DFT results

* Mo<sub>2</sub>Cr<sub>3</sub>Fe (R-3m, no. 166), +3% uniaxial deformation along [11-20]: HSE density of states within about 0.2 eV of the Fermi level 0.710 states/eV per atom, energy relative to the unstrained cell 6.941 meV/atom, uniaxial stress, positive in tension 6.076 GPa
* NaInGeF6 (P312): GGA-PBEsol bulk modulus 25 GPa
* ZnSiN<sub>2</sub> (P3m1, no. 156), 3 GPa: r²SCAN0 computed band gap 3.15 eV
* BiSbTe<sub>2</sub>S (P2/m, no. 10): LDA (remark: doubtful: it includes the strain energy of another functional's geometry) formation energy -0.24 eV per atom